DFT results

Task: estimate the ωB97M-V//ωB97X-D3(BJ) result for the gas-phase dissociation SnMe3(NHMe)⁺ → SnMe2(NHMe) + CH3⁺ (remark: not checked against measurements).
Answer: ΔE_diss(0 K) 5.15 eV

Q: What does ωB97M-V//ωB97X-D3(BJ) give for the gas-phase dissociation IrCl3Br⁺ → IrCl3⁺ + Br (remark: not checked against measurements; includes a large, rough spin-orbit shift; a ground state's spin is unsure)?
A: The ΔE_diss(0 K) is 1.87 eV.

Q: What does ωB97M-V//ωB97X-D3(BJ) give for the gas-phase dissociation TiCp2Me2⁻ → TiCpMe2⁻ + Cp (remark: not checked against measurements)?
A: The ΔE_diss(0 K) is 3.30 eV.

Q: What does ωB97M-V//ωB97X-D3(BJ) give for the gas-phase dissociation Ga(allyl)3⁺ → Ga(allyl)2⁺ + allyl (remark: not checked against measurements)?
A: The ΔE_diss(0 K) is 0.83 eV.

Q: What does ωB97M-V//ωB97X-D3(BJ) give for the gas-phase dissociation WCpH⁺ → WH + Cp⁺ (remark: not checked against measurements)?
A: The ΔE_diss(0 K) is 6.14 eV.

Q: What does ωB97M-V//ωB97X-D3(BJ) give for the gas-phase dissociation ZrF4(AsH3)⁻ → ZrF3(AsH3)⁻ + F (remark: not checked against measurements)?
A: The ΔE_diss(0 K) is 6.38 eV.

Task: estimate the ωB97M-V//ωB97X-D3(BJ) result for RhHCl2⁻(g) → RhCl2⁻(g) + H(g) (remark: not checked against measurements).
Answer: ΔE_diss(0 K) 2.45 eV

Q: What does ωB97M-V//ωB97X-D3(BJ) give for loss of neutral SiH3O from SiF(OSiH3)⁻ to form SiF⁻ in the gas phase (remark: not checked against measurements)?
A: The ΔE_diss(0 K) is 5.12 eV.

Q: What does ωB97M-V//ωB97X-D3(BJ) give for the gas-phase dissociation SnH3(SiMe3)⁻ → SnH3⁻ + SiMe3 (remark: not checked against measurements; the ion is at best metastable)?
A: The ΔE_diss(0 K) is 0.69 eV.

Task: estimate the ωB97M-V//ωB97X-D3(BJ) result for the gas-phase dissociation ReO3(OMe)⁺ → ReO3⁺ + OCH3 (remark: not checked against measurements).
Answer: ΔE_diss(0 K) 3.62 eV

Task: estimate the ωB97M-V//ωB97X-D3(BJ) result for the gas-phase dissociation Ga(OAc)2⁺ → Ga(OAc) + OAc⁺ (rearranged) (remark: not checked against measurements).
Answer: ΔE_diss(0 K) 3.49 eV

Q: What does ωB97M-V//ωB97X-D3(BJ) give for gas-phase bond cleavage in SnCl3(OSiH3)⁻ yielding SnCl2(OSiH3) + Cl⁻ (remark: not checked against measurements)?
A: The ΔE_diss(0 K) is 2.43 eV.

Task: estimate the ωB97M-V//ωB97X-D3(BJ) result for the reaction SiF(OH)2⁺(g) → Si(OH)2(g) + F⁺(g) (remark: not checked against measurements).
Answer: ΔE_diss(0 K) 14.48 eV

Q: What does ωB97M-V//ωB97X-D3(BJ) give for the gas-phase dissociation MoCl4(PMe3)⁺ → MoCl3(PMe3) + Cl⁺ (remark: not checked against measurements; a ground state's spin is unsure)?
A: The ΔE_diss(0 K) is 8.11 eV.

Task: estimate the ωB97M-V//ωB97X-D3(BJ) result for the gas-phase dissociation IrCp(CO)(PH3)⁺ → IrCp(PH3) + CO⁺ (remark: not checked against measurements).
Answer: ΔE_diss(0 K) 10.45 eV

Q: What does ωB97M-V//ωB97X-D3(BJ) give for the gas-phase dissociation InMe(OEt)⁺ → In(OEt)⁺ + CH3 (remark: not checked against measurements)?
A: The ΔE_diss(0 K) is 2.45 eV.

Task: estimate the ωB97M-V//ωB97X-D3(BJ) result for the gas-phase reaction B(SH)2⁻ → B(SH) + SH⁻ (remark: not checked against measurements).
Answer: ΔE_diss(0 K) 2.23 eV

Task: estimate the ωB97M-V//ωB97X-D3(BJ) result for the gas-phase dissociation WO(NMe2)2⁺ → W(NMe2)2 + O⁺ (remark: not checked against measurements; a ground state's spin is unsure).
Answer: ΔE_diss(0 K) 15.14 eV

Q: What does ωB97M-V//ωB97X-D3(BJ) give for gas-phase bond cleavage in TaCl5(NH3)⁻ yielding TaCl4(NH3) + Cl⁻ (remark: not checked against measurements)?
A: The ΔE_diss(0 K) is 2.49 eV.

Q: What does ωB97M-V//ωB97X-D3(BJ) give for Zn(SiCl3)Cl⁻(g) → Zn(SiCl3)⁻(g) + Cl(g) (remark: not checked against measurements)?
A: The ΔE_diss(0 K) is 3.35 eV.

Task: estimate the ωB97M-V//ωB97X-D3(BJ) result for gas-phase elimination of atomic oxygen from NbOBr3⁺ yielding NbBr3⁺ (remark: not checked against measurements).
Answer: ΔE_diss(0 K) 4.50 eV

Task: estimate the ωB97M-V//ωB97X-D3(BJ) result for gas-phase elimination of atomic chlorine from IrClBr3⁺ yielding IrBr3⁺ (remark: not checked against measurements; a ground state's spin is unsure).
Answer: ΔE_diss(0 K) 2.47 eV

Q: What does ωB97M-V//ωB97X-D3(BJ) give for the gas-phase dissociation AgCl⁻ → Ag + Cl⁻ (remark: not checked against measurements)?
A: The ΔE_diss(0 K) is 1.15 eV.

Task: estimate the ωB97M-V//ωB97X-D3(BJ) result for gas-phase bond cleavage in BFBr⁻ yielding BF + Br⁻ (remark: not checked against measurements).
Answer: ΔE_diss(0 K) 0.42 eV